Ta4NbW [C2/m], +0.8% biaxial strain in the (010) plane by DFT-HSE06 -> volume 17.8 Å³ per atom